DFT results

| crystal | space group | case | experiment | method | remark | surface energy [J/m2] |
|---|---|---|---|---|---|---|
| Ca₃NiAl₃Si₂ | P-62m | (10-10) surface, 5.9 Å thick film | - | HISS | doubtful: it includes the strain energy of another functional's geometry | 1.29 |
| Pt₅Cu | C2/m | (100) surface, 11.6 Å thick film | - | r2SCAN | - | 1.93 |
| TeO₂ | Ima2 | (100) surface, 10.4 Å thick film | - | LAK | doubtful: it includes the strain energy of another functional's geometry | 0.51 |
| NiAuSn6 | R-3 | (10-10) surface, 9.2 Å film | - | PET-OMat-S (machine-learned potential) | - | 0.44 |
| TlCdAsBr₆ | P312 | (11-20) surface, 10.4 Å thick film | - | PBEsol | - | 0.15 |
| ordered Zr₀.₅Ti₀.₅Pd | P4/mmm | (110) surface, 6.5 Å thick film | - | HSEsol | doubtful: it includes the strain energy of another functional's geometry | 1.73 |
| PdNi₃ | P4/mmm | (110) surface, 3.6 Å thick film | - | MEAM (force field) | - | 1.82 |
| CaCuBi | Pnma | (010) surface, 9.2 Å thick film | - | r2SCAN | doubtful | 0.75 |
| CuHgSI | Pna2₁ | (010) surface, 8.3 Å thick film | - | r2SCAN+SOC | doubtful: it includes the strain energy of another functional's geometry | 0.26 |
| La4CoCl5 | C2/m | (010) surface, 8.7 Å film | - | HSE06 | - | 0.52 |
| ordered K₁.₅Na₁.₅Bi | P3m1 | (11-20) surface, 11.3 Å thick film | - | r2SCAN+SOC | doubtful: it includes the strain energy of another functional's geometry | 0.29 |
| NaO | P63/mmc | (11-20) surface, 5.5 Å film | - | r2SCAN+D4 | - | 0.90 |
| KNaCu2Te2 | P-3m1 | (11-20) surface, 6.6 Å film | - | HISS | doubtful: it includes the strain energy of another functional's geometry | 0.42 |
| TiCo₆Sn₆ | P6/mmm | (10-11) surface, 8.0 Å thick film | - | SevenNet-0 (machine-learned potential) | - | 0.91 |
| Fe₂CoPd₃ | P4/mmm | (110) surface, 7.5 Å thick film | - | HSE12s | doubtful: it includes the strain energy of another functional's geometry | 1.34 |
| BaMg₂Ge₂ | I4/mmm | (100) surface, 9.2 Å thick film | - | r2SCAN | - | 0.89 |
| InAl₃BAs₅ | R3m | (11-20) surface, 3.9 Å thick film | - | r2SCAN+D3(BJ)-ATM | - | 0.57 |
| Y₂Ni₃Cu | P6₃/mmc | (10-10) surface, 4.4 Å thick film | - | PET-OMat-S (machine-learned potential) | - | 1.17 |
| β-SbO2 | C2/c | (001) surface, 9.1 Å film | - | r2SCAN | doubtful: it includes the strain energy of another functional's geometry | 1.45 |
| Ni2Se3 | R-3c | (0001) surface, 5.2 Å film | - | PBEsol | - | 0.60 |
| BaPd₄B | Pnma | (001) surface, 11.9 Å thick film | - | r2SCAN+SOC | doubtful: it includes the strain energy of another functional's geometry | 0.99 |
| SnGe₄C | Cm | (010) surface, 7.6 Å thick film | - | PBEsol | - | 0.80 |
| Nb₂CN | Cmc2₁ | (110) surface, 12.4 Å thick film | - | LDA | doubtful: it includes the strain energy of another functional's geometry | 3.04 |
| V3Ru5 | Pbam | (100) surface, 13.0 Å film | - | r2SCAN+SOC | - | 3.19 |
| InGaAl2P4 | I-42m | (100) surface, 8.4 Å film | - | MACE-MPA-0 (machine-learned potential) | - | 1.02 |
| Sr₆RhSb₂ | P-62m | (10-10) surface, 15.0 Å thick film | - | PBEsol | - | 0.46 |
| ordered Cd₀.₅Zn₀.₅S | Pmn2₁ | (110) surface, 6.8 Å thick film | - | MACE-MPA-0 (machine-learned potential) | - | 0.30 |
| Hf2TaAu | P4/mmm | (110) surface, 9.5 Å film | - | PBEsol | - | 2.02 |
| Heusler Co2MnGa | Fm-3m | (110) surface, 8.0 Å film | - | PET-OMat-S (machine-learned potential) | - | 2.15 |
| Nb7Fe6 | R-3m | (10-11) surface, 4.2 Å film | - | r2SCAN+rVV10 | doubtful: it includes the strain energy of another functional's geometry | 2.94 |
| Nb2S | C2/m | (100) surface, 20.4 Å film | - | r2SCAN+SOC | doubtful: it includes the strain energy of another functional's geometry | 1.08 |
| Pt | I4/mmm | (110) surface, 16.6 Å thick film | Pt (phase not stated): mean surface energy 2.28 J/m² (at melting point) | MEAM (force field) | - | 1.14 |